{"formula": "ordered Al₀.₂Sc₀.₈N", "sg": "I4/m", "xc": "PET-OMat-S (machine-learned potential)", "average volume per atom [Å³ per atom]": 11.0}
{"formula": "ordered Cd₀.₂₅Mg₀.₇₅O", "sg": "P4̄m2", "case": "Cu dopant on a Mg site (site 2 of 2), substitution level 1/12", "xc": "PBEsol", "total magnetic moment per cell [Bohr magnetons]": 0.999, "maximum atom-resolved spin moment [Bohr magnetons]": 0.576}